compound, symmetry, method, density of electronic states g(E) within roughly 0.4 eV on either side of the Fermi level [states/eV per atom]
Cu₅Pt₃, "R-3m, rhombohedral", r²SCAN+SOC, 0.496